First-principles data

glassy InGaZnO₄, O atom (bonded to 1 Ga and 3 Zn; 3.24 Å from the defect) at interstitial H (charge -1; as a hydroxyl; nearest metals Ga at 2.2 Å, Ga at 2.5 Å, Ga at 2.7 Å, Zn at 2.8 Å and In at 3.0 Å) by LAK on r2SCAN geometries (remark: such values missed their lab check; a learned potential made the glass; metals trap two of the electrons, and in HSE06 such forms are almost never as stable as charge +1; includes a lasting rearrangement of the glass) → quadrupole coupling C_Q of ¹⁷O 3.53 MHz